Within r²SCAN, Si: the Si(001) surface with 2 Cl and 2 Ge added, structure 9b01ab is found to have a relative energy (starting structure = 0) of -1.76 eV.